DFT results

compound & symmetry & case & theory & remark & defect formation enthalpy ΔHf [eV] \\
\hline
Sc3CoIn2 & P4/mmm, #123 & neutral In vacancy, 24-atom supercell, referenced to the pure elements & r2SCAN & - & 2.13 \\
ordered Sr0.5Ca0.5ZnSi & P-3m1, #164 & neutral Ca-on-Zn antisite defect, 24-atom supercell, referenced to the pure elements & OFR2 & doubtful: it includes the strain energy of another functional's geometry & 1.76 \\
Y3Rh2AuIn3 & P31m, #157 & neutral In-on-Rh antisite defect, 27-atom supercell, referenced to the pure elements & PBEsol & - & 0.53 \\
ordered In0.4Al0.6N & I-4m2, #119 & neutral Al-on-In antisite defect, 50-atom supercell, referenced to the pure elements & MACE-MPA-0 (machine-learned potential) & - & -2.93 \\
Ag2AuVS4 & I-42m, #121 & neutral vanadium vacancy, 32-atom supercell, referenced to the pure elements & PET-OMat-S (machine-learned potential) & - & 4.82 \\
CaLa2Zn & P4/mmm, #123 & neutral Zn vacancy, 32-atom supercell, referenced to the pure elements & PBEsol & - & 1.32 \\
InGa5Sb6 & P3m1, #156 & neutral In-on-Ga antisite defect (site 1 of 5), 48-atom supercell, referenced to the pure elements & r2SCAN & - & 0.07 \\
V2Pt3 & I4/mmm, #139 & neutral Pt-on-vanadium antisite defect, 25-atom supercell, Pt-rich conditions & r2SCAN & - & -0.42 \\
MgAuIn & P-62m, #189 & neutral H in an interstitial position, 27-atom supercell, referenced to the pure elements & PET-OMat-S (machine-learned potential) & - & 0.64 \\
ordered Na0.5Li0.5YF4 & Cmcm, #63 & neutral F vacancy (next to 1 Li, 1 Na and 2 Y), 24-atom supercell, referenced to the pure elements & HSE06 & - & 6.76 \\
ZrCuAl & P-6m2, #187 & neutral Zr vacancy (site 2 of 2), 36-atom supercell, referenced to the pure elements & PBEsol & - & 3.32 \\
Ta2Sn3S2Se8 & P3m1, #156 & neutral Se vacancy (site 3 of 8), 45-atom supercell, referenced to the pure elements & r2SCAN & doubtful: it includes the strain energy of another functional's geometry & 2.35 \\
K2Pb2AsSb & P3m1 & neutral Sb interstitial, 24-atom cell, from the pure elements & r2SCAN & - & 1.91 \\
K2CdSn & Cmcm & neutral Cd vacancy, 32-atom cell, from the pure elements & PBEsol & - & 1.24 \\
YGa2Sb & P4/mmm & neutral Y vacancy, 32-atom cell, from the pure elements & r2SCAN & - & 2.60 \\
ordered Sc0.25In0.5Al0.25N & P3m1, #156 & neutral Sc-on-In antisite defect (site 1 of 2), 32-atom supercell, referenced to the pure elements & PBEsol & - & -3.46 \\
ordered W0.5Mo0.5Ge0.25Si1.75 & P4mm, #99 & neutral W vacancy (next to 4 Ge and 6 Si), 48-atom supercell, referenced to the pure elements & r2SCAN+SOC & doubtful: it includes the strain energy of another functional's geometry & 3.11 \\
HfSnS2Te2 & Cm, #8 & neutral Sn vacancy (next to 4 S and 2 Te), 36-atom supercell, referenced to the pure elements & HSE06 & doubtful: it includes the strain energy of another functional's geometry & 1.31 \\
Sr2Au3Zn4Al & P-4m2, #115 & neutral Au interstitial, 30-atom supercell, referenced to the pure elements & OFR2 & doubtful: it includes the strain energy of another functional's geometry & 0.43 \\
Sn2Si4C3Ge3 & P1 & neutral Sn-on-Ge antisite (next to 3 Si and 1 Sn), 24-atom cell, from the pure elements & r2SCAN+SOC & doubtful: it includes the strain energy of another functional's geometry & 1.07 \\
La2PdSb2 & P63mc & neutral Pd interstitial, 40-atom cell, from the pure elements & r2SCAN & doubtful: it includes the strain energy of another functional's geometry & -0.14 \\
Hf2Zr2SnS10 & P-1, #2 & neutral S vacancy (next to 2 Hf and 1 Zr), 30-atom supercell, referenced to the pure elements & LDA & doubtful: it includes the strain energy of another functional's geometry & 2.85 \\
Ge7Si5 & Pm, #6 & neutral Ge vacancy (site 5 of 7), 24-atom supercell, Ge-rich conditions & HSE06 & doubtful: it includes the strain energy of another functional's geometry & 3.50 \\
NaAuPbSe2 & P-1 & neutral Au interstitial, 30-atom cell, from the pure elements & r2SCAN & - & 1.62 \\
Co8Pd & I4/mmm & neutral Pd-on-Co antisite (next to 11 Co and 1 Pd), 27-atom cell, Pd-rich & r2SCAN & - & 0.40 \\
TiPd2Zn3 & P4mm, #99 & neutral Zn-on-Pd antisite defect (next to 4 Pd, 4 Ti and 6 Zn), 24-atom supercell, referenced to the pure elements & MACE-MPA-0 (machine-learned potential) & - & 1.13 \\
SnGe11 & Pmm2, #25 & neutral Sn-on-Ge antisite defect (site 5 of 7), 24-atom supercell, Ge-rich conditions & BLYP & doubtful: it includes the strain energy of another functional's geometry & -0.26 \\
Fe3Sn7 & Im-3m, #229 & neutral Fe vacancy, 40-atom supercell, Sn-rich conditions & optB88-vdW & doubtful: it includes the strain energy of another functional's geometry & 0.47 \\
ordered GeSe0.25Te0.75 & Cm, #8 & neutral Te vacancy (site 1 of 3), 32-atom supercell, referenced to the pure elements & LDA & doubtful: it includes the strain energy of another functional's geometry & 2.33 \\
HfTiGe & P4/nmm, #129 & neutral Ti-on-Hf antisite defect, 24-atom supercell, referenced to the pure elements & r2SCAN & - & 0.40 \\
ordered In0.4Ga0.6P0.8Sb0.2 & P1, #1 & neutral In vacancy (site 1 of 2), 30-atom supercell, referenced to the pure elements & BEEF-vdW & doubtful: it includes the strain energy of another functional's geometry & 2.88 \\
ordered W0.625Mo0.375 & P4/mmm, #123 & neutral W vacancy (site 1 of 3), 32-atom supercell, Mo-rich conditions & HSE06 & doubtful: it includes the strain energy of another functional's geometry & 3.99 \\